Simulation summary

[DFT (r2SCAN)] K3AgSnS4 in P2/c: formation energy = -0.9 eV per atom
[DFT (r2SCAN)] CsTl2Cl6 in F-43m: formation energy = -1.1 eV per atom
[DFT-PBE] silver tetrachloropalladate in Cmce: formation energy = -0.5 eV per atom
[DFT (r2SCAN)] rock-salt yttrium arsenide in Fm-3m: formation energy = -1.8 eV per atom; vs experiment: formation enthalpy = -77.4 kcal/mol (NaCl structure)
[DFT (r2SCAN)] Ta4BeB7 in P-6m2: formation energy = -0.7 eV per atom
[HSEsol] Cs2InH3 in P-3m1: formation energy = -0.2 eV per atom
[DFT (r2SCAN)] RbNaAl2H4 in P21/m: formation energy = -0.2 eV per atom
[DFT (r2SCAN)] Li4Ir3SnC in P3: formation energy = -0.2 eV per atom
[DFT-PBE] γ-titanium monohydride in P4_2/mmc: formation energy = -0.4 eV per atom
[DFT (r2SCAN)] LiVN2 in I-42d: formation energy = -1.0 eV per atom
[DFT (r2SCAN)] Li2AgSn in Fm-3m: formation energy = -0.3 eV per atom
[DFT-PBE] ScNiAlSi in Cmc2_1: formation energy = -0.7 eV per atom
[r2SCAN+D4] IrSeI in F-43m: formation energy = -0.3 eV per atom
[DFT (r2SCAN)] LuThIr in Pnma: formation energy = -0.8 eV per atom
[DFT (r2SCAN)] AgBi2CuSe4 in Imma: formation energy = -0.3 eV per atom
[r2SCAN+U+rVV10] Rb2NiMnBr6 in P4/mbm: formation energy = -1.4 eV per atom